{"formula": "SnGe6C", "sg": "P3m1, No. 156", "case": "uniaxial ε_[0001] = +3%, ε_⊥ = 0", "xc": "LDA", "electronic density of states near the Fermi level (within about 0.2 eV) [states/eV per atom]": 0.057, "E_strain [meV per atom]": 10.44, "longitudinal stress in uniaxial tension (+) or compression (−) [GPa]": 5.302}